Relaxed structures from a DFT study of the etch step *Zr + *OH + HI(g) → *Zr-I + H2O(g) (HI turning OH into H2O) on hydroxylated monoclinic ZrO2(001), with 7.5 bridging OH per nm²

They can include metastable forms, forms that only their symmetry keeps from distorting, and reference structures, such as a clean host or a free molecule. Many lattices were held, and may come from another functional. Learned potentials proposed many of the starting structures, and made any amorphous part.

A slab (17 H, 1 I, 72 O and 32 Zr atoms), relaxed in r2SCAN+rVV10 with the first 36 atoms held:
122
Lattice="10.2553 0 0 0 10.4642 0 0 0 27.5" pbc="T T F"
H 3.344 1.965 6.001
H 8.471 1.965 6.001
H 3.344 7.197 6
H 8.47 7.197 6.002
O 3.894 1.322 6.456
O 9.021 1.323 6.457
O 3.893 6.554 6.456
O 9.021 6.554 6.457
H 0.603 0.282 6.557
H 5.73 0.278 6.562
H 0.602 5.511 6.561
H 5.73 5.51 6.561
O 4.349 3.903 6.783
O 9.478 3.904 6.783
O 4.349 9.136 6.783
O 9.477 9.136 6.783
O 1.222 0.825 7.076
O 6.349 0.824 7.077
O 1.222 6.057 7.077
O 6.349 6.056 7.077
Zr 3.026 5.014 7.702
Zr 8.153 5.014 7.702
Zr 3.026 10.246 7.702
Zr 8.154 10.246 7.702
Zr 5.121 2.435 7.93
Zr 10.249 2.435 7.93
Zr 5.122 7.667 7.93
Zr 10.249 7.667 7.93
O 1.74 3.493 8.247
O 6.868 3.492 8.246
O 1.74 8.725 8.247
O 6.868 8.724 8.246
O 3.649 1.244 9.036
O 8.777 1.244 9.037
O 3.649 6.476 9.036
O 8.777 6.476 9.037
O 4.07 3.925 9.339
O 9.2 3.926 9.338
O 4.07 9.157 9.337
O 9.199 9.157 9.338
O 0.862 1.64 9.844
O 5.988 1.642 9.844
O 0.862 6.872 9.844
O 5.987 6.875 9.845
Zr 2.499 2.801 10.241
Zr 7.629 2.799 10.239
Zr 2.501 8.032 10.239
Zr 7.629 8.03 10.239
Zr 4.762 0.223 10.675
Zr 9.89 0.222 10.676
Zr 4.763 5.455 10.676
Zr 9.893 5.455 10.679
O 1.318 4.284 10.999
O 6.45 4.29 10.987
O 1.315 9.513 10.996
O 6.445 9.515 10.991
O 3.189 1.337 11.63
O 8.319 1.337 11.627
O 3.19 6.569 11.632
O 8.319 6.568 11.633
O 3.664 3.879 11.925
O 8.795 3.878 11.92
O 3.662 9.11 11.919
O 8.79 9.109 11.922
O 0.407 0.929 12.564
O 5.53 0.922 12.563
O 0.406 6.16 12.573
O 5.53 6.155 12.568
Zr 2.105 4.998 12.884
Zr 7.225 4.991 12.874
Zr 2.097 10.226 12.876
Zr 7.226 10.226 12.872
Zr 4.348 2.421 13.312
Zr 9.488 2.428 13.31
Zr 4.349 7.656 13.314
Zr 9.472 7.653 13.318
O 6.025 3.531 13.661
O 0.895 3.554 13.692
O 0.87 8.795 13.696
O 6.008 8.789 13.687
O 2.766 1.301 14.227
O 7.914 1.293 14.218
O 2.772 6.535 14.232
O 7.886 6.527 14.233
O 3.23 3.995 14.522
O 8.353 3.983 14.501
O 3.212 9.218 14.498
O 8.341 9.214 14.507
O 5.088 1.753 15.312
O 10.214 1.773 15.335
O 5.071 7.011 15.326
O 10.188 7.008 15.334
Zr 1.725 2.797 15.623
Zr 6.862 2.764 15.587
Zr 1.712 8.021 15.615
Zr 6.844 8.026 15.614
Zr 3.807 0.222 15.855
Zr 8.949 0.219 15.858
Zr 3.807 5.472 15.888
Zr 8.92 5.456 15.865
O 5.643 4.39 16.35
O 0.503 4.446 16.42
O 0.52 9.669 16.446
O 5.647 9.675 16.419
O 2.481 1.327 16.794
O 7.609 1.311 16.786
O 2.398 6.529 16.781
O 7.594 6.567 16.81
H 6.229 4.905 16.931
H 1.127 5.067 16.852
H 1.143 10.25 16.924
H 6.267 10.259 16.899
O 2.959 3.906 17.109
O 8.066 3.895 17.084
O 2.976 9.114 17.074
O 8.092 9.13 17.089
H 3.516 3.242 17.526
H 3.56 8.487 17.518
H 8.651 8.472 17.512
H 8.6 3.245 17.55
I 5.233 6.666 19.031
H 3.774 6.515 19.718

A slab (17 H, 1 I, 72 O and 32 Zr atoms), relaxed in r2SCAN+rVV10 with the first 36 atoms held:
122
Lattice="10.2553 0 0 0 10.4642 0 0 0 27.5" pbc="T T F"
H 3.344 1.965 6.001
H 8.471 1.965 6.001
H 3.344 7.197 6
H 8.47 7.197 6.002
O 3.894 1.322 6.456
O 9.021 1.323 6.457
O 3.893 6.554 6.456
O 9.021 6.554 6.457
H 0.603 0.282 6.557
H 5.73 0.278 6.562
H 0.602 5.511 6.561
H 5.73 5.51 6.561
O 4.349 3.903 6.783
O 9.478 3.904 6.783
O 4.349 9.136 6.783
O 9.477 9.136 6.783
O 1.222 0.825 7.076
O 6.349 0.824 7.077
O 1.222 6.057 7.077
O 6.349 6.056 7.077
Zr 3.026 5.014 7.702
Zr 8.153 5.014 7.702
Zr 3.026 10.246 7.702
Zr 8.154 10.246 7.702
Zr 5.121 2.435 7.93
Zr 10.249 2.435 7.93
Zr 5.122 7.667 7.93
Zr 10.249 7.667 7.93
O 1.74 3.493 8.247
O 6.868 3.492 8.246
O 1.74 8.725 8.247
O 6.868 8.724 8.246
O 3.649 1.244 9.036
O 8.777 1.244 9.037
O 3.649 6.476 9.036
O 8.777 6.476 9.037
O 9.204 3.925 9.336
O 4.072 9.157 9.334
O 9.196 9.155 9.339
O 4.065 3.921 9.356
O 0.862 1.641 9.845
O 5.996 1.635 9.831
O 0.865 6.872 9.837
O 5.992 6.866 9.837
Zr 7.628 2.801 10.232
Zr 2.503 8.033 10.236
Zr 7.627 8.028 10.24
Zr 2.491 2.803 10.255
Zr 4.761 0.232 10.672
Zr 9.888 0.218 10.674
Zr 4.762 5.458 10.679
Zr 9.908 5.454 10.676
O 1.337 4.295 11.008
O 6.441 4.277 10.992
O 1.311 9.509 10.995
O 6.435 9.508 10.995
O 3.19 1.347 11.641
O 8.322 1.344 11.624
O 3.194 6.574 11.629
O 8.334 6.568 11.629
O 8.797 3.88 11.91
O 3.661 9.122 11.91
O 8.782 9.115 11.929
O 3.665 3.898 11.995
O 5.541 0.95 12.544
O 5.554 6.179 12.54
O 0.41 0.929 12.553
O 0.426 6.16 12.563
Zr 2.12 5.014 12.926
Zr 7.222 4.987 12.871
Zr 2.097 10.225 12.874
Zr 7.214 10.215 12.88
Zr 4.355 2.41 13.347
Zr 9.468 2.414 13.279
Zr 9.465 7.635 13.313
Zr 4.366 7.666 13.289
O 0.914 3.529 13.663
O 6.004 3.56 13.688
O 0.863 8.803 13.694
O 6.005 8.812 13.703
O 7.924 1.269 14.212
O 7.882 6.505 14.221
O 2.819 6.553 14.222
O 2.747 1.294 14.25
O 8.362 3.951 14.483
O 3.22 9.229 14.492
O 8.34 9.18 14.534
O 3.221 3.995 14.704
O 5.128 1.687 15.266
O 10.226 1.735 15.298
O 5.104 6.993 15.264
O 10.216 6.96 15.254
Zr 1.654 2.783 15.576
Zr 6.88 2.759 15.584
Zr 1.71 8 15.572
Zr 6.859 8.014 15.659
Zr 3.812 0.22 15.871
Zr 8.937 0.193 15.872
Zr 8.945 5.44 15.85
Zr 3.901 5.558 15.978
O 5.651 4.32 16.368
O 0.548 4.433 16.404
O 0.496 9.625 16.44
O 5.622 9.661 16.418
H 1.179 5.171 16.647
O 2.264 6.426 16.706
O 7.648 1.335 16.787
O 2.639 1.519 16.835
O 7.739 6.628 16.791
H 6.218 10.153 17.01
O 8.088 3.898 17.069
H 6.102 4.699 17.145
O 2.927 9.105 17.053
O 8.049 9.176 17.135
H 1.078 9.994 17.123
O 3.046 3.939 17.491
H 3.28 2.991 17.633
H 8.564 3.263 17.611
H 8.532 8.496 17.616
H 3.435 8.527 17.656
H 2.959 4.405 18.34
I 4.82 6.582 18.756

A slab (17 H, 1 I, 72 O and 32 Zr atoms), relaxed in r2SCAN+rVV10 with the first 36 atoms held:
122
Lattice="10.2553 0 0 0 10.4642 0 0 0 27.5" pbc="T T F"
H 3.344 1.965 6.001
H 8.471 1.965 6.001
H 3.344 7.197 6
H 8.47 7.197 6.002
O 3.894 1.322 6.456
O 9.021 1.323 6.457
O 3.893 6.554 6.456
O 9.021 6.554 6.457
H 0.603 0.282 6.557
H 5.73 0.278 6.562
H 0.602 5.511 6.561
H 5.73 5.51 6.561
O 4.349 3.903 6.783
O 9.478 3.904 6.783
O 4.349 9.136 6.783
O 9.477 9.136 6.783
O 1.222 0.825 7.076
O 6.349 0.824 7.077
O 1.222 6.057 7.077
O 6.349 6.056 7.077
Zr 3.026 5.014 7.702
Zr 8.153 5.014 7.702
Zr 3.026 10.246 7.702
Zr 8.154 10.246 7.702
Zr 5.121 2.435 7.93
Zr 10.249 2.435 7.93
Zr 5.122 7.667 7.93
Zr 10.249 7.667 7.93
O 1.74 3.493 8.247
O 6.868 3.492 8.246
O 1.74 8.725 8.247
O 6.868 8.724 8.246
O 3.649 1.244 9.036
O 8.777 1.244 9.037
O 3.649 6.476 9.036
O 8.777 6.476 9.037
O 4.073 3.927 9.34
O 9.197 3.924 9.342
O 4.07 9.155 9.334
O 9.199 9.156 9.333
O 0.866 1.636 9.835
O 5.989 1.642 9.843
O 0.863 6.868 9.839
O 5.988 6.872 9.849
Zr 2.501 2.801 10.238
Zr 7.624 2.804 10.246
Zr 2.501 8.027 10.238
Zr 7.631 8.031 10.238
Zr 4.763 0.218 10.667
Zr 9.886 0.226 10.672
Zr 4.773 5.452 10.688
Zr 9.889 5.455 10.675
O 1.317 4.285 10.993
O 6.452 4.288 11.006
O 1.307 9.504 10.995
O 6.443 9.511 10.99
O 3.194 1.333 11.619
O 8.314 1.338 11.631
O 3.189 6.568 11.647
O 8.317 6.567 11.636
O 3.663 3.877 11.923
O 8.796 3.885 11.937
O 3.656 9.107 11.914
O 8.788 9.107 11.911
O 0.412 0.942 12.541
O 5.536 0.922 12.554
O 5.528 6.149 12.59
O 0.416 6.175 12.551
Zr 2.088 4.993 12.875
Zr 7.248 5 12.912
Zr 2.099 10.239 12.856
Zr 7.223 10.221 12.87
Zr 4.377 2.421 13.3
Zr 9.476 2.422 13.322
Zr 4.328 7.644 13.322
Zr 9.459 7.641 13.311
O 0.901 3.54 13.674
O 6.039 3.543 13.681
O 0.852 8.823 13.714
O 5.974 8.795 13.687
O 2.796 1.292 14.205
O 7.893 1.303 14.225
O 7.907 6.549 14.241
O 2.731 6.515 14.28
O 3.246 3.967 14.498
O 3.19 9.217 14.487
O 8.322 9.22 14.477
O 8.374 4.011 14.555
O 10.234 1.699 15.273
O 5.098 1.765 15.318
O 5.013 7.003 15.32
O 10.22 6.987 15.291
Zr 1.726 2.748 15.581
Zr 6.886 2.776 15.618
Zr 6.814 8.014 15.602
Zr 1.664 8.086 15.571
Zr 3.829 0.226 15.845
Zr 3.848 5.382 15.834
Zr 8.927 0.196 15.854
Zr 8.93 5.501 16.001
O 0.486 4.289 16.344
O 5.631 4.441 16.366
O 0.524 9.692 16.416
O 5.631 9.664 16.449
H 6.262 5.117 16.736
O 7.356 6.465 16.729
O 2.507 1.328 16.784
O 7.601 1.286 16.794
O 2.536 6.581 16.887
H 1.137 10.242 16.94
H 6.266 10.239 16.921
O 8.121 9.04 17.018
O 2.945 9.124 17.04
O 2.932 3.925 17.099
O 8.034 3.87 17.104
H 0.845 4.577 17.2
H 3.489 8.504 17.534
H 3.43 3.283 17.615
H 8.613 8.457 17.62
H 8.498 3.301 17.723
H 1.979 6.37 17.671
I 10.049 6.464 18.777

A slab (15 H, 1 I, 71 O and 32 Zr atoms), relaxed in r2SCAN+rVV10 with the first 36 atoms held:
119
Lattice="10.2553 0 0 0 10.4642 0 0 0 27.5" pbc="T T F"
H 3.344 1.965 6.001
H 8.471 1.965 6.001
H 3.344 7.197 6
H 8.47 7.197 6.002
O 3.894 1.322 6.456
O 9.021 1.323 6.457
O 3.893 6.554 6.456
O 9.021 6.554 6.457
H 0.603 0.282 6.557
H 5.73 0.278 6.562
H 0.602 5.511 6.561
H 5.73 5.51 6.561
O 4.349 3.903 6.783
O 9.478 3.904 6.783
O 4.349 9.136 6.783
O 9.477 9.136 6.783
O 1.222 0.825 7.076
O 6.349 0.824 7.077
O 1.222 6.057 7.077
O 6.349 6.056 7.077
Zr 3.026 5.014 7.702
Zr 8.153 5.014 7.702
Zr 3.026 10.246 7.702
Zr 8.154 10.246 7.702
Zr 5.121 2.435 7.93
Zr 10.249 2.435 7.93
Zr 5.122 7.667 7.93
Zr 10.249 7.667 7.93
O 1.74 3.493 8.247
O 6.868 3.492 8.246
O 1.74 8.725 8.247
O 6.868 8.724 8.246
O 3.649 1.244 9.036
O 8.777 1.244 9.037
O 3.649 6.476 9.036
O 8.777 6.476 9.037
O 4.068 3.923 9.344
O 9.199 3.923 9.337
O 4.071 9.159 9.34
O 9.193 9.153 9.341
O 0.864 1.636 9.831
O 5.998 1.625 9.833
O 0.868 6.868 9.833
O 6 6.856 9.825
Zr 2.49 2.807 10.242
Zr 7.631 2.794 10.239
Zr 2.503 8.032 10.241
Zr 7.625 8.028 10.239
Zr 4.757 0.233 10.68
Zr 9.889 0.223 10.673
Zr 4.765 5.46 10.675
Zr 9.9 5.456 10.675
O 1.319 4.285 11.007
O 6.425 4.254 11.014
O 1.313 9.505 10.995
O 6.417 9.493 11.017
O 3.192 1.348 11.631
O 8.325 1.339 11.627
O 3.198 6.57 11.636
O 8.317 6.567 11.635
O 3.658 3.896 11.943
O 8.792 3.886 11.913
O 3.664 9.115 11.926
O 8.769 9.116 11.928
O 0.435 0.947 12.522
O 0.418 6.18 12.545
O 5.562 6.197 12.529
O 5.545 0.978 12.567
Zr 2.111 5.027 12.906
Zr 7.222 4.979 12.877
Zr 2.102 10.235 12.867
Zr 7.203 10.204 12.879
Zr 9.517 2.427 13.294
Zr 4.324 2.455 13.322
Zr 4.365 7.646 13.325
Zr 9.448 7.634 13.314
O 0.914 3.562 13.683
O 5.962 3.626 13.746
O 0.823 8.838 13.689
O 5.965 8.84 13.753
O 2.778 1.331 14.226
O 7.921 1.256 14.206
O 7.844 6.491 14.24
O 2.762 6.6 14.241
O 8.404 3.903 14.493
O 3.179 9.249 14.494
O 8.321 9.177 14.548
O 3.221 4.056 14.567
O 0.006 1.714 15.246
O 10.186 6.944 15.213
O 5.07 1.766 15.34
O 5.114 6.917 15.293
Zr 6.882 2.645 15.494
Zr 1.725 2.779 15.61
Zr 1.635 8.057 15.566
Zr 6.834 8.044 15.686
Zr 8.872 5.461 15.843
Zr 3.779 0.204 15.883
Zr 8.967 0.22 15.872
Zr 3.689 5.592 16.006
O 0.373 4.356 16.468
O 0.486 9.654 16.471
O 5.608 9.669 16.467
O 7.129 4.314 16.669
O 2.156 6.485 16.735
O 2.388 1.247 16.774
O 7.776 1.471 16.794
O 7.876 6.792 16.839
H 0.986 5.022 16.855
H 1.127 10.247 16.921
O 3.064 3.819 17.007
O 2.963 9.03 17.022
H 6.188 10.056 17.145
O 8.009 9.287 17.164
H 6.66 4.757 17.406
H 3.444 8.443 17.622
H 8.489 8.597 17.636
H 3.065 3.709 17.963
I 4.973 6.106 18.646

A slab (15 H, 1 I, 71 O and 32 Zr atoms), relaxed in r2SCAN+rVV10 with the first 36 atoms held:
119
Lattice="10.2553 0 0 0 10.4642 0 0 0 27.5" pbc="T T F"
H 3.344 1.965 6.001
H 8.471 1.965 6.001
H 3.344 7.197 6
H 8.47 7.197 6.002
O 3.894 1.322 6.456
O 9.021 1.323 6.457
O 3.893 6.554 6.456
O 9.021 6.554 6.457
H 0.603 0.282 6.557
H 5.73 0.278 6.562
H 0.602 5.511 6.561
H 5.73 5.51 6.561
O 4.349 3.903 6.783
O 9.478 3.904 6.783
O 4.349 9.136 6.783
O 9.477 9.136 6.783
O 1.222 0.825 7.076
O 6.349 0.824 7.077
O 1.222 6.057 7.077
O 6.349 6.056 7.077
Zr 3.026 5.014 7.702
Zr 8.153 5.014 7.702
Zr 3.026 10.246 7.702
Zr 8.154 10.246 7.702
Zr 5.121 2.435 7.93
Zr 10.249 2.435 7.93
Zr 5.122 7.667 7.93
Zr 10.249 7.667 7.93
O 1.74 3.493 8.247
O 6.868 3.492 8.246
O 1.74 8.725 8.247
O 6.868 8.724 8.246
O 3.649 1.244 9.036
O 8.777 1.244 9.037
O 3.649 6.476 9.036
O 8.777 6.476 9.037
O 4.073 3.925 9.334
O 9.198 3.924 9.336
O 9.202 9.159 9.335
O 4.067 9.158 9.354
O 0.861 1.644 9.844
O 0.86 6.879 9.846
O 5.99 6.876 9.84
O 5.985 1.644 9.852
Zr 2.503 2.799 10.237
Zr 7.631 2.796 10.24
Zr 2.495 8.035 10.249
Zr 7.627 8.038 10.235
Zr 4.761 0.227 10.687
Zr 9.9 0.221 10.677
Zr 4.764 5.458 10.67
Zr 9.891 5.451 10.672
O 1.322 4.288 10.986
O 6.447 4.285 10.987
O 1.332 9.528 11.001
O 6.448 9.527 10.989
O 3.193 1.345 11.629
O 8.326 1.336 11.635
O 3.194 6.576 11.627
O 8.32 6.573 11.623
O 3.667 3.885 11.915
O 8.792 3.876 11.92
O 8.796 9.113 11.909
O 3.663 9.125 11.98
O 0.411 0.916 12.573
O 5.533 0.925 12.585
O 0.403 6.152 12.56
O 5.53 6.153 12.558
Zr 2.099 4.996 12.871
Zr 7.227 4.989 12.87
Zr 2.103 10.231 12.913
Zr 7.227 10.222 12.881
Zr 4.356 2.443 13.304
Zr 9.475 2.412 13.316
Zr 4.359 7.639 13.328
Zr 9.473 7.655 13.285
O 6.036 8.748 13.649
O 0.884 3.549 13.676
O 6.02 3.56 13.688
O 0.915 8.753 13.666
O 2.803 1.3 14.215
O 7.892 1.288 14.237
O 2.769 6.532 14.217
O 7.908 6.517 14.211
O 3.22 4 14.498
O 8.351 3.97 14.51
O 8.378 9.204 14.487
O 3.216 9.21 14.669
O 10.215 1.749 15.308
O 5.096 6.974 15.306
O 10.195 6.999 15.295
O 5.057 1.842 15.352
Zr 1.718 2.791 15.601
Zr 6.866 2.799 15.636
Zr 1.668 7.976 15.607
Zr 6.877 7.997 15.581
Zr 8.936 0.218 15.869
Zr 3.877 0.285 15.888
Zr 8.939 5.44 15.862
Zr 3.809 5.458 15.868
O 5.791 9.755 16.181
O 0.51 4.43 16.417
O 5.645 4.437 16.438
O 0.562 9.667 16.418
O 2.4 6.523 16.747
O 2.422 1.306 16.75
O 7.665 1.374 16.809
O 7.622 6.554 16.783
H 1.172 10.323 16.824
H 1.132 5.009 16.902
H 6.252 5.009 16.945
H 6.262 10.117 16.951
O 2.958 3.888 17.068
O 8.089 3.92 17.102
O 8.09 9.118 17.075
H 3.461 3.267 17.603
H 8.609 3.256 17.565
H 8.568 8.492 17.625
I 3.418 9.14 18.316

A slab (15 H, 1 I, 71 O and 32 Zr atoms), relaxed in r2SCAN+rVV10 with the first 36 atoms held:
119
Lattice="10.2553 0 0 0 10.4642 0 0 0 27.5" pbc="T T F"
H 3.344 1.965 6.001
H 8.471 1.965 6.001
H 3.344 7.197 6
H 8.47 7.197 6.002
O 3.894 1.322 6.456
O 9.021 1.323 6.457
O 3.893 6.554 6.456
O 9.021 6.554 6.457
H 0.603 0.282 6.557
H 5.73 0.278 6.562
H 0.602 5.511 6.561
H 5.73 5.51 6.561
O 4.349 3.903 6.783
O 9.478 3.904 6.783
O 4.349 9.136 6.783
O 9.477 9.136 6.783
O 1.222 0.825 7.076
O 6.349 0.824 7.077
O 1.222 6.057 7.077
O 6.349 6.056 7.077
Zr 3.026 5.014 7.702
Zr 8.153 5.014 7.702
Zr 3.026 10.246 7.702
Zr 8.154 10.246 7.702
Zr 5.121 2.435 7.93
Zr 10.249 2.435 7.93
Zr 5.122 7.667 7.93
Zr 10.249 7.667 7.93
O 1.74 3.493 8.247
O 6.868 3.492 8.246
O 1.74 8.725 8.247
O 6.868 8.724 8.246
O 3.649 1.244 9.036
O 8.777 1.244 9.037
O 3.649 6.476 9.036
O 8.777 6.476 9.037
O 9.202 3.924 9.339
O 4.072 9.157 9.334
O 9.195 9.153 9.342
O 4.063 3.919 9.363
O 0.863 1.64 9.842
O 6.002 1.628 9.818
O 0.867 6.871 9.831
O 5.998 6.856 9.828
Zr 7.626 2.802 10.233
Zr 2.501 8.033 10.234
Zr 7.626 8.027 10.242
Zr 2.487 2.805 10.26
Zr 4.762 0.238 10.667
Zr 9.889 0.219 10.674
Zr 4.763 5.46 10.681
Zr 9.911 5.455 10.675
O 1.342 4.298 11.011
O 6.426 4.257 11.013
O 1.309 9.505 10.999
O 6.429 9.501 11.002
O 8.325 1.346 11.624
O 3.196 1.351 11.638
O 3.201 6.581 11.625
O 8.339 6.569 11.629
O 8.79 3.885 11.918
O 3.664 9.134 11.909
O 8.782 9.117 11.937
O 3.663 3.91 12.024
O 0.414 0.934 12.547
O 5.561 0.98 12.522
O 0.439 6.173 12.549
O 5.575 6.205 12.519
Zr 2.116 5.017 12.943
Zr 7.224 4.992 12.881
Zr 2.097 10.224 12.877
Zr 7.212 10.214 12.885
Zr 9.455 2.405 13.279
Zr 9.472 7.632 13.314
Zr 4.374 7.677 13.273
Zr 4.37 2.408 13.355
O 0.894 3.542 13.653
O 5.973 3.618 13.749
O 0.867 8.806 13.705
O 6.005 8.827 13.717
O 2.754 1.298 14.237
O 7.903 1.264 14.217
O 7.908 6.495 14.224
O 2.842 6.57 14.213
O 8.355 3.94 14.504
O 3.226 9.236 14.503
O 8.347 9.169 14.548
O 3.198 4.007 14.776
O 5.144 1.648 15.233
O 0.005 6.92 15.236
O 5.157 6.95 15.214
O 10.206 1.707 15.266
Zr 1.641 2.741 15.553
Zr 6.862 2.76 15.613
Zr 1.728 7.994 15.571
Zr 6.878 8.012 15.671
Zr 3.798 0.244 15.893
Zr 8.923 0.191 15.882
Zr 8.99 5.418 15.862
Zr 3.956 5.589 15.976
O 0.484 9.605 16.436
O 5.608 9.637 16.422
O 5.489 4.157 16.518
O 0.621 4.39 16.474
H 1.24 5.151 16.689
O 2.302 6.395 16.696
O 7.652 1.35 16.798
O 2.624 1.565 16.815
O 7.806 6.637 16.778
O 8.063 3.92 17.077
O 2.915 9.104 17.063
H 1.045 9.948 17.149
H 6.174 10.071 17.084
O 8.032 9.184 17.159
H 5.925 4.517 17.313
H 8.516 8.508 17.645
H 8.484 3.307 17.685
H 3.432 8.535 17.667
I 4.881 6.58 18.677
